formula  symmetry  theory  formation energy per atom [eV/atom]
Hf$_{2}$Zr$_{2}$C$_{2}$SO  P2/m, no. 10  r²SCAN  -1.7
YScTa2Ir4Sb4  Pm  HSE06  -1.0